Computed values

ordered InAl0.5Ga0.5O3 in No. 146 by SevenNet-0 (machine-learned potential) -> K0 156 GPa
Fe12 Pd1 Pt3 in No. 139 by EAM (force field) -> K0 152 GPa
titanium orthosilicate in No. 31 by MACE-MPA-0 (machine-learned potential) -> K0 237 GPa
C5 Ta1 Ti4 in No. 166 by GFN1-xTB (tight binding) -> K0 267 GPa
Bi1 Ga1 N4 Sc2 in No. 12 by PET-OMAD-S (machine-learned potential) -> K0 167 GPa
Ag in Fm-3m by EAM (force field) -> K0 104 GPa [measured: bulk modulus 102 GPa]
tetragonal perovskite PTO by SCAN (remark: doubtful: it relaxed to a cell whose proportions differ from the given one's by over 8%) -> K0 86 GPa [measured: bulk modulus 85.7 GPa (tetragonal perovskite, X-ray diffraction)]
Co3 Pd1 Si4 in No. 146 by SevenNet-l3i5 (machine-learned potential) -> K0 216 GPa
Fe2 Mn2 Ni1 in No. 42 by MEAM (force field) -> K0 158 GPa
rock-salt GeC in Fm-3m by CHGNet 0.3.0 (machine-learned potential) -> K0 286 GPa
Pd2AgAu in Fm-3m by PBE -> K0 138 GPa
CsCl-type ruthenium aluminide by revPBE -> K0 196 GPa [measured: bulk modulus 208 GPa]
Au3 In2 Sn1 in No. 12 by PET-OMat-S (machine-learned potential) -> K0 46 GPa
ordered MgS0.1Se0.8Te0.1 in No. 8 by PET-MAD-S 1.6 (machine-learned potential) -> K0 47 GPa
Ge1 In2 O7 Si1 in No. 8 by SevenNet-l3i5 (machine-learned potential) -> K0 132 GPa
beta-silicon nitride by PET-OMat-S (machine-learned potential) -> K0 231 GPa [measured: bulk modulus 234 GPa (β)]
L12 Ni3Pt in No. 221 by LDA -> K0 264 GPa
CuCo2 in P-3m1 by EAM (force field) -> K0 151 GPa
zinc sulphide in No. 194 by PBEsol -> K0 98 GPa [measured: ZnS (sphalerite, F-43m): bulk modulus 77.1 GPa (298 K, adiabatic, from single-crystal constants)]
Hg1 Pd3 in No. 221 by PBE -> K0 142 GPa
Cl1 N1 Pt2 in No. 77 by SevenNet-l3i5 (machine-learned potential) -> K0 54 GPa
SnGe in Pmma by r2SCAN -> K0 54 GPa
CdSiMoO6 in P312 by PET-MAD-S 1.6 (machine-learned potential) -> K0 148 GPa
Ge1 Ni1 Pt1 Si1 in No. 31 by PET-OMat-S (machine-learned potential) -> K0 149 GPa